DFT results

DFT (PBEsol) gives Mg2CdHgTeSe3 [P1] an electron effective mass of 0.11 electron masses.